Simulation summary

When MgAgAs-type GePtTi (biaxial ε∥ = +1.5%, (110) plane) is calculated with r²SCAN, the static relative permittivity is 23.1. We ran optB88-vdW on Au₂P₂S₃Se (space group Cm, monoclinic) (remark: doubtful: the cell and its end members may not have kept one structure) and found that its enthalpy of mixing ΔH_mix from the Pm end members AuPS₂ and AuPSe₂ is 19.39 meV per atom.